Simulation summary

Q: What does DFT (PBEsol) give for a neutral Si interstitial (Siᵢ) in SnSi₁₃ [I-4m2, #119] (tin-rich, 28 atoms/cell)?
A: The energy of formation is 2.67 eV.

Task: estimate the r2SCAN meta-GGA result for neutral In on the Au site (InAu) (site 4 of 4) in Au₉CuIn₂ [P4/mmm, #123] (24-atom host supercell, chemical potentials taken from the elemental phases) (remark: doubtful).
Answer: energy of formation -0.03 eV

Q: What does r2SCAN meta-GGA give for neutral Al on the Y site (AlY) (12-fold site) in Y₃Co₂Al₉ [C2/m, #12] (28-atom host supercell, chemical potentials taken from the elemental phases)?
A: The energy of formation is 2.89 eV.

Task: estimate the HSE06 hybrid DFT result for a neutral Ga-site vacancy (VGa) in RbGaP [C2/m, #12] (36-atom host supercell, chemical potentials taken from the elemental phases) (remark: doubtful: it includes the strain energy of another functional's geometry).
Answer: energy of formation 2.74 eV

Q: What does HSE06 hybrid DFT give for a neutral Hf vacancy (site 2 of 2) in Hf2GaC [R3m] (28-atom cell, from the pure elements) (remark: doubtful: it includes the strain energy of another functional's geometry)?
A: The energy of formation is 5.59 eV.

Q: What does WC give for neutral Y on the Pd site (YPd) in YPdGa₂ [Cmcm, #63] (32-atom host supercell, chemical potentials taken from the elemental phases) (remark: doubtful: it includes the strain energy of another functional's geometry)?
A: The energy of formation is 2.74 eV.

Task: estimate the WC result for neutral Hf on the Zn site (HfZn) in HfWZn₄ [F-43m, #216] (24-atom host supercell, chemical potentials taken from the elemental phases) (remark: doubtful: it includes the strain energy of another functional's geometry).
Answer: energy of formation 1.04 eV

Q: What does HSE06 hybrid DFT give for a neutral Si-site vacancy (VSi) (next to 1 Ge and 3 Sn) in SnGeSi₃ [C2/m, #12] (30-atom host supercell, chemical potentials taken from the elemental phases) (remark: doubtful: it includes the strain energy of another functional's geometry)?
A: The energy of formation is 1.64 eV.

Task: estimate the r²SCAN+rVV10 result for a neutral Rb-site vacancy (VRb) (6-fold site) in Rb₄MnBr₆ [R-3c, #167] (44-atom host supercell, chemical potentials taken from the elemental phases).
Answer: energy of formation 4.26 eV

Task: estimate the r2SCAN meta-GGA result for a neutral P-site vacancy (VP) in Mg₂Fe₃P [R-3m, #166] (24-atom host supercell, chemical potentials taken from the elemental phases) (remark: not the ground state).
Answer: energy of formation 3.47 eV

Task: estimate the HSE06 hybrid DFT result for a neutral Fe-on-Cu antisite in Sc8FeCu2 [C2/m] (33-atom cell, from the pure elements) (remark: doubtful: it includes the strain energy of another functional's geometry).
Answer: energy of formation 2.28 eV

Q: What does MACE-MPA-0 (machine-learned potential) give for a neutral N interstitial defect (Nᵢ) in NbSi₂ [P3₁12, #151] (silicon-rich, 27 atoms/cell)?
A: The energy of formation is 1.26 eV.